Simulation summary

trigonal BaMg₂(PO₄)₂ [P3̄] was studied in r²SCAN, where its B_0 equals 74 GPa.
SrFeN2 [P-1] was studied in r²SCAN, where its B_0 equals 82 GPa.
monoclinic Y₄Bi₂AsSe [P2/m] was studied in r2SCAN+rVV10, where its B_0 equals 71 GPa.
V7Al45 [C2/m] was studied in r²SCAN, where its B_0 equals 105 GPa.
Sm3Si6N11 [P4bm] was studied in r²SCAN, where its B_0 equals 159 GPa.
Within r²SCAN, BaPtIn [P213] is found to have a B_0 of 47 GPa.
Sc4Pt3Al16 [P4/mmm] was studied in r²SCAN, where its B_0 equals 109 GPa.
trigonal Mg₂Zr₄CN [P3̄m1] was studied in r²SCAN, where its B_0 equals 100 GPa.